[r²SCAN ΔSCF] a-InGaO (In:Ga = 2:1), In atom (with a share of the trapped electrons; neighbours O at 2.06, 2.08, 2.29, 2.29 and 2.55 Å; nearest metal In at 2.83 Å; 2.67 Å from the defect) at interstitial H (charge -1; as a hydroxyl; nearest metals Ga at 2.5 Å, In at 2.6 Å, In at 2.7 Å, Ga at 2.8 Å and In at 3.5 Å) (remark: not checked against measurements; a learned potential made the glass; it may ionize in a larger cell; metals trap two of the electrons, and in HSE06 such forms are almost never as stable as charge +1; without the cell's charged background, about 0.2 eV higher per unit of positive charge): core-level In 3d binding-energy shift (relative to its element's mean in the defect-free film) = -0.39 eV